Simulation summary

[r2SCAN meta-GGA] Y3Pd2In3 (P-62m), -1.6% biaxial strain in the (0001) plane (remark: doubtful): energy relative to the unstrained structure = 4.699 meV/atom